DFT results

LaPtSi (P-6m2) by r2SCAN meta-GGA → states at the Fermi level per eV per atom of its element (La 5d) 0.62, states at the Fermi level per eV per atom of its element (La 4f) 0.091, states at the Fermi level per eV per atom of its element (Pt 5d) 0.36, states at the Fermi level per eV per atom of its element (Si 3p) 0.71